Calculated properties

When a bilayer of α-In2Se3 (fourfold side down) on α-In2Se3 (fourfold side up) in AcBbA BcCaB stacking (under a vertical pressure of 4 GPa, sites lettered from the bottom, anions in capitals) is calculated with HSE06 on r2SCAN+rVV10 geometries (remark: not checked against measurements; a layer's own planes slip at some shifts, so it may keep its form only by symmetry), the average electrostatic potential at the top-layer atoms relative to the bottom-layer atoms is 1.4 mV.